Computed values

According to DFT-PBEsol, BaGe2P2 (space group I4/mmm, #139) has a ΔHf of -0.35 eV per atom.